Task: estimate the DFT-r2SCAN result for Zr3PdS (No. 63).
Answer: spectral width of the indefinite-permittivity range 0.00 eV

Q: What does DFT-r2SCAN give for DyRu3B2 (No. 191)?
A: The spectral width of the indefinite-permittivity range is 0.00 eV.

Task: estimate the DFT-r2SCAN result for LiHg3 (No. 194).
Answer: spectral width of the indefinite-permittivity range 0.00 eV

Q: What does DFT-r2SCAN give for FeCo2Ga4 (No. 139)?
A: The spectral width of the indefinite-permittivity range is 0.00 eV.

Q: What does DFT-r2SCAN give for Cu3Si (No. 59)?
A: The spectral width of the indefinite-permittivity range is 0.00 eV.

Q: What does DFT-r2SCAN give for LaIrCu4 (No. 65)?
A: The spectral width of the indefinite-permittivity range is 0.00 eV.